Q: What does r2SCAN give for MoRh2O6 (space group P2, monoclinic)?
A: The formation energy is -1.39 eV/atom.

Task: estimate the r2SCAN result for Hg2Ca (space group P6/mmm, hexagonal).
Answer: formation energy -0.53 eV/atom
Experiment gives Hg2Ca (phase not stated) a formation enthalpy of -169 kJ/mol (298 K, Knudsen effusion mass spectrometry).

Q: What does r2SCAN give for Cr2MoSi6 (space group I4/mmm, tetragonal)?
A: The formation energy is -0.32 eV/atom.

Q: What does r2SCAN give for CuHfGe2 (space group P4/nmm, tetragonal)?
A: The formation energy is -0.42 eV/atom.

Task: estimate the r2SCAN result for Ba2AuTaO6 (space group I4/mmm).
Answer: formation energy -2.47 eV/atom

Task: estimate the PBE result for SnMn3Ca3Ge2 (space group P4/nmm, tetragonal).
Answer: formation energy -0.36 eV/atom

Q: What does r2SCAN give for Li2AuAs (space group Cmcm)?
A: The formation energy is -0.64 eV/atom.

Task: estimate the r2SCAN result for Na2C2 (sodium carbide) (space group P63/mmc, hexagonal).
Answer: formation energy 0.22 eV/atom
When Na2C2 (I41/acd) is measured, the formation enthalpy is 17.18 kJ/mol (298 K).

Task: estimate the r2SCAN+rVV10 result for diaspore (aluminium oxyhydroxide) (space group Pnma, orthorhombic).
Answer: formation energy -2.55 eV/atom
When it is measured, the formation enthalpy is -237.5 kcal/mol (diaspore, 298 K, derived from solubility free energy and entropy).

Q: What does r2SCAN give for Ag4K3O8 (space group Cmmm, orthorhombic)?
A: The formation energy is -0.58 eV/atom.

Task: estimate the r2SCAN result for Be3MnN3 (space group C2221).
Answer: formation energy -0.88 eV/atom

Q: What does r2SCAN give for gamma-platinum dibismuthide?
A: The formation energy is -0.22 eV/atom.

Q: What does r2SCAN give for Ru2Eu (space group Fd-3m, cubic)?
A: The formation energy is 0.00 eV/atom.

Task: estimate the r2SCAN result for Ni6Sc2Y11 (space group Cm, monoclinic).
Answer: formation energy -0.19 eV/atom

Task: estimate the r2SCAN+rVV10 result for icosahedral boron arsenide (B6As).
Answer: formation energy -0.21 eV/atom

Q: What does r2SCAN+U give for Mo2FeO7 (space group P-1, triclinic)?
A: The formation energy is -1.84 eV/atom.